We ran rev-vdW-DF2 on an ultrathin sheet of orthorhombic ClSSc (space group Pmmn, orthorhombic) (number of layers: 1) and found that its hole effective mass (harmonic mean over directions) is 0.440 m_e. When tetragonal BaBiCa₂PbSSb (space group I4mm, tetragonal) is calculated with DFT-PBEsol, the hole effective mass (harmonic mean over directions) is 0.264 m_e and the highest zone-center phonon frequency of the computed cell is 372.9 cm⁻¹. When InGa4P5 (space group R3m) is calculated with DFT-PBEsol, the hole effective mass (harmonic mean over directions) is 0.250 m_e. When La4Al3GaO12 (space group P-1) is calculated with DFT-PBEsol (remark: doubtful), the hole effective mass (harmonic mean over directions) is 1.552 m_e. We ran DFT (r2SCAN) on monoclinic Bi₂SSc₆Se₁₁ (space group Pm, monoclinic) (remark: doubtful) and found that its hole effective mass (harmonic mean over directions) is 0.576 m_e. We ran hybrid DFT (HSE06) on trigonal F₆Ni₂Sr (space group P3̄1m, trigonal) (remark: doubtful) and found that its hole effective mass (harmonic mean over directions) is 7.445 m_e. When Tl2HfBr2I4 (space group C2/m) is calculated with DFT (r2SCAN), the hole effective mass (harmonic mean over directions) is 1.240 m_e. We ran rVV10 on Hf2Pt2S3Se5 (space group Cm) and found that its hole effective mass (harmonic mean over directions) is 0.513 m_e, its GH is 21.64 GPa, its VRH-averaged elastic modulus E is 55.23 GPa and its Hill-averaged Poisson ratio is 0.276. When an ultrathin sheet of monoclinic Br₆ReTl₂ (space group C2/m, monoclinic) (2-layer) is calculated with r²SCAN+rVV10 (remark: not the ground state; doubtful), the hole effective mass (harmonic mean over directions) is 1.732 m_e. We ran vdW-DF2 on Lu2Ge2O7 (space group C2/m) and found that its hole effective mass (harmonic mean over directions) is 2.977 m_e. When CaZnCl4 (space group I41/a) is calculated with PBEsol+D3(BJ) (remark: doubtful), the hole effective mass (harmonic mean over directions) is 1.566 m_e. We ran DFT-PBEsol on tetragonal AgF₄La (space group P4/mmm, tetragonal) (remark: doubtful) and found that its hole effective mass (harmonic mean over directions) is 6.562 m_e. We ran vdW-DF2 on ScSi2TaO8 (space group I-4m2) and found that its hole effective mass (harmonic mean over directions) is 2.381 m_e. When rhombohedral CoLa₂O₁₂Sr₂Te₂ (space group R3̄, rhombohedral) is calculated with DFT (r2SCAN) (remark: doubtful), the hole effective mass (harmonic mean over directions) is 7.719 m_e. We ran BEEF-vdW on HfZrSe4I4 (space group P1) and found that its hole effective mass (harmonic mean over directions) is 1.394 m_e and its ZrSe₂I₂–HfSe₂I₂ mixing energy (P1̄ endmembers as reference) is 0.082 meV atom⁻¹. We ran DFT (r2SCAN) on trigonal FeO₆RuSr (space group P312, trigonal) (remark: doubtful: the gap is so narrow that the bands may be inverted) and found that its hole effective mass (harmonic mean over directions) is 3.368 m_e. We ran r²SCAN+D3(BJ) on monoclinic Cd₃S₃SeZn (space group Cm, monoclinic) and found that its hole effective mass (harmonic mean over directions) is 0.405 m_e. When BaSrSnGeN4 (space group I-4) is calculated with DFT (r2SCAN), the hole effective mass (harmonic mean over directions) is 1.076 m_e, the GH is 41.88 GPa, the VRH-averaged elastic modulus E is 110.4 GPa, the C11 is 220.0 GPa, the C12 is 64.38 GPa and the C13 is 80.08 GPa. We ran DFT (r2SCAN) on orthorhombic O₄ScTa (space group Pmn2₁, orthorhombic) (remark: doubtful) and found that its hole effective mass (harmonic mean over directions) is 4.165 m_e. When monoclinic Br₂CN₂Pb₂ (space group C2/m, monoclinic) is calculated with SG4, the hole effective mass (harmonic mean over directions) is 0.635 m_e and the highest zone-center phonon frequency of the computed cell is 1978 cm⁻¹. We ran DFT-PBEsol on monoclinic AlGaSSeTe (space group Cc, monoclinic) (remark: doubtful) and found that its hole effective mass (harmonic mean over directions) is 1.628 m_e. We ran DFT (r2SCAN) on monoclinic AlCsTe₂ (space group C2/c, monoclinic) and found that its hole effective mass (harmonic mean over directions) is 0.977 m_e, its GH is 5.79 GPa, its VRH-averaged elastic modulus E is 14.86 GPa, its Hill-averaged Poisson ratio is 0.284, its longitudinal wave speed cL in a polycrystal is 2.167 km/s and its S-wave velocity of the polycrystalline material is 1.190 km/s. We ran mTASK on cubic Br₆KRbRe (space group F4̄3m, cubic) (remark: not the ground state) and found that its hole effective mass (harmonic mean over directions) is 2.036 m_e and its highest spin magnetic moment among all atomic sites is 2.845 Bohr magnetons. When rhombohedral Al₃GaInSb₅ (space group R3m, rhombohedral) is calculated with r²SCAN+SOC (remark: doubtful: the gap is so narrow that the bands may be inverted), the hole effective mass (harmonic mean over directions) is 0.108 m_e. We ran DFT-PBEsol on monoclinic Cd₈Mg₂S₆Se₃Te (space group Pm, monoclinic) and found that its hole effective mass (harmonic mean over directions) is 0.432 m_e and its MgCd₄S₃Se₂–MgCd₄S₃Te₂ mixing energy (R3m endmembers as reference) is 5.770 meV atom⁻¹. When tetragonal LaO₄Sb (space group I4₁/a, tetragonal) is calculated with DFT-PBEsol, the hole effective mass (harmonic mean over directions) is 3.673 m_e. We ran MGGAC on rhombohedral Cl₆Cu₂Sn (space group R3̄, rhombohedral) (remark: doubtful) and found that its hole effective mass (harmonic mean over directions) is 5.884 m_e. We ran SCAN+rVV10 on an ultrathin sheet of 3R-InSe (number of layers: 1) and found that its hole effective mass (harmonic mean over directions) is 3.689 m_e. We ran r²SCAN+D3(BJ) on an ultrathin sheet of monoclinic HfS₂Se₂Zr (space group C2/m, monoclinic) (3-layer) and found that its hole effective mass (harmonic mean over directions) is 0.234 m_e. We ran MS0 on an ultrathin sheet of tetragonal AtNTh (space group P4/nmm, tetragonal) (2-layer) and found that its hole effective mass (harmonic mean over directions) is 0.369 m_e. We ran DFT (r2SCAN) on CsKNH5 (space group Cm) (remark: doubtful) and found that its hole effective mass (harmonic mean over directions) is 7.279 m_e. We ran rev-vdW-DF2 on an ultrathin sheet of monoclinic AlGaSe₃ (space group C2/m, monoclinic) (number of layers: 1) and found that its hole effective mass (harmonic mean over directions) is 2.586 m_e.